Calculations on a neutral S vacancy (next to 4 Cd) in ordered Cd$_{0.875}$Zn$_{0.125}$S$_{0.25}$Se$_{0.75}$ (Pm, No. 6) (calculated in a cell of 32 atoms) with DFT (r2SCAN) yield a computed maximum gap around the Fermi energy of 1.520 eV and a computed HOMO-LUMO gap of 1.520 eV. Calculations on SiSb2Te4 (R-3m) with hybrid DFT (HSE06) yield a computed energy gap of 0.46 eV. With MACE-MPA-0 (machine-learned potential), we obtain for Sn$_3$InAl$_4$Cu$_4$Sc$_4$ (Immm, No. 71) a Voigt–Reuss–Hill shear modulus of 48.53 GPa, a Hill-averaged Young's modulus of 121.6 GPa, a highest Γ-point phonon frequency of the simulation cell of 296.1 cm-1, a ΔH$_{mix}$ relative to ScCuAlSn (Pmmm) and ScCuAlIn (Pmmm) of -1.740 meV atom⁻¹, a Poisson's ratio ν$_H$ in the Hill approximation of 0.253 and a polycrystalline longitudinal elastic wave velocity v$_l$ of 5.012 km s⁻¹. Calculations on a neutral O vacancy (site 10 of 14) in α-Y2Si2O7 (P-1) (44-atom cell, from the pure elements) with r²SCAN+rVV10 (remark: doubtful: it includes the strain energy of another functional's geometry) yield a ΔE$_f$ of 6.37 eV.